DFT results

Q: What does r2SCAN-L give for orthorhombic lanthanum zirconium germanide LaZrGe [Fmmm]?
A: The density of states within about 0.4 eV of the Fermi energy is 1.266 states/eV per atom.

Task: estimate the PBEsol result for tetragonal BeCdGe2As4 [I-4].
Answer: bulk modulus 67 GPa

Q: What does r2SCAN+rVV10 give for orthorhombic Ca-Rh compound Ca2Rh3 [Immm]?
A: The density of states within about 0.2 eV of the Fermi energy is 0.587 states/eV per atom, the spin polarisation of the electronic states near the Fermi level is -30.47 % and the maximum atom-resolved spin moment is 0.526 Bohr magnetons.

Task: estimate the HSE06 result for orthorhombic Ba2Te2Se3S [Fmm2].
Answer: theoretical band-gap energy 0.0 eV

Q: What does PET-OMat-S+D3(BJ) (machine-learned potential) give for 2H-tungsten diselenide?
A: The lowest zone-center optical phonon frequency (negative if imaginary) is 22.26 cm-1.

Q: What does r²SCAN give for trigonal barium nickel bismuth oxide BaNiBiO6 [P312]?
A: The E_form is -1.3 eV per atom.

Q: What does HSE06 give for Zn2SbTe [Amm2] (on the lattice of Cu2SbTe)?
A: The theoretical band-gap energy is 0.0 eV.

Q: What does GFN1-xTB (tight binding) give for orthorhombic Al4NP2As [Pmm2] (-1% uniaxial strain along [001])?
A: The V/N is 19 Å³/atom.

Task: estimate the r²SCAN result for tetragonal W-Pt-Ni compound WPtNi [P4/nmm] (remark: without LO-TO splitting).
Answer: highest optical phonon frequency at Γ 268 cm-1

Q: What does vdW-DF3-opt1 give for cubic gold zinc germanide AuZnGe [F-43m]?
A: The density of states within about 0.2 eV of the Fermi energy is 0.301 states/eV per atom and the average vF is 10.25 10⁵ m/s.

Task: estimate the r²SCAN result for tetragonal ordered GaP0.5Sb0.5 [P-4m2].
Answer: unit-cell parameter a 4.090 angstrom, cell length c 5.808 angstrom, density ρ 4.993 g/cc and average nearest-neighbor distance 2.468 angstrom

Task: estimate the rSCAN result for tetragonal La2Sc2Si2N [I4/mmm].
Answer: theoretical band-gap energy 0.0 eV

Task: estimate the PBEsol result for monoclinic rhodium copper telluride RhCuTe4 [P2/m] (at 8 GPa).
Answer: V/N 21 Å³/atom

Task: estimate the r²SCAN result for tetragonal tungsten phosphide [I41md].
Answer: density of states within about 0.2 eV of the Fermi energy 0.506 states/eV per atom, average vF 4.972 10⁵ m/s, Drude plasma energy ħω_p averaged over directions 5.092 eV, in-plane Drude plasma frequency 4.954 eV, bare c-axis plasma frequency ωp,c 5.357 eV and bulk resistivity × MFP, directional mean 10.47 10⁻¹⁶ Ω m²

Q: What does r2SCAN+rVV10 give for orthorhombic Ca-Y-Lu-Co compound Ca3YLu2Co6 [Cmmm]?
A: The V/N is 18 Å³/atom.

Q: What does PBEsol give for tetragonal Ta-Al-W compound Ta4AlW5 [P4/mmm]?
A: The V/N is 16 Å³/atom.